{"formula": "BaLiP", "sg": "P-6m2, #187", "xc": "r2SCAN", "calculated least direct gap [eV]": 1.06}
{"formula": "Cs2HgF4", "sg": "I4/mmm", "case": "O on F's site", "xc": "the study of a defect (r²SCAN, against HSE06's band edges)", "defect's classical barrier to capture [eV]": 0.14, "peak energy of the emission [eV]": 0.80}
{"formula": "LiPbCl3", "sg": "R3c", "xc": "r2SCAN", "electronic permittivity by r2SCAN": 3.81}
{"formula": "F4PdSr", "sg": "I4/mcm, #140", "xc": "HSE06", "calculated least direct gap [eV]": 3.61}
{"formula": "Ru2ScTi", "sg": "Fm-3m, #225", "xc": "r²SCAN+rVV10", "net moment [μB per atom]": 0.00}
{"formula": "La3SnC", "sg": "Pm-3m", "case": "(110) surface", "xc": "r²SCAN+rVV10", "remark": "perhaps lowered by a distortion", "surface energy [J/m²]": 0.99}
{"formula": "PtIrCl7F", "sg": "C2", "case": "no spin", "xc": "r²SCAN+rVV10", "energy of formation [eV per atom]": -0.74}
{"formula": "PtW6Mo12Se36", "sg": "P3m1", "xc": "r²SCAN+rVV10", "volume [Å³ per atom]": 20.8}
{"formula": "Hg2AlTaO6", "sg": "R-3", "xc": "r²SCAN+rVV10", "net moment [μB per atom]": 0.00}
{"formula": "Rh grown at 10 ML/s on Rh(100) held at 700 K", "xc": "PBE", "terrace barrier [eV]": 0.912, "descent barrier [eV]": 1.21}
{"formula": "BrINb", "sg": "F-43m, #216", "xc": "r2SCAN", "volume [Å³ per atom]": 26.9}
{"formula": "BaFSbSe2", "sg": "P-1, #2", "xc": "HSE06", "calculated least direct gap [eV]": 2.11}
{"formula": "4H-SiC, doped with 10^20.3 cm⁻³ Al, grown at 2200 °C with anion share 1", "xc": "r²SCAN", "remark": "in holes, at the solubility limit", "log10 of the doping limit per cm³": 20.65}
{"formula": "BaGe2Pd2", "sg": "I4/mmm, #139", "xc": "r2SCAN", "energy of formation [eV per atom]": -0.69}
{"formula": "Cd2IP", "sg": "I-42d, #122", "xc": "r²SCAN+rVV10", "energy of formation [eV per atom]": -0.35}
{"formula": "INi2Rh2Y3", "sg": "P-6m2, #187", "xc": "r²SCAN+rVV10", "calculated band gap [eV]": 0.00}